Calculated properties

We ran r2SCAN on HSE06 geometries on Al on Zr's site next to Ta on Hf's site in HfZrO4 [Pc] (polar orthorhombic phase, Hf and Zr in alternate (001) planes, charge -1, spin 1/2, about C1 symmetry, nucleus: Zr with 7 O at 2.05 to 2.31 Å, 3.43 Å from the atom with the most spin) (remark: hardly checked against measurements for such a metal; the isotropic part is numerically unsure by about 3 MHz; the isotropic part lacks core polarization; in a test radical the isotropic part was over 25% off the all-electron value) and found that its a_iso(⁹¹Zr) is -1.60 MHz.